Computed values

TaVCo10Cu4 (Cmmm) / r2SCAN (remark: doubtful) / volume: 11.6 Å³/atom
CdGa4O7 (C2/c), neutral O_i defect, 24-site supercell / HSE06 / largest shift of a host atom: 0.642 Å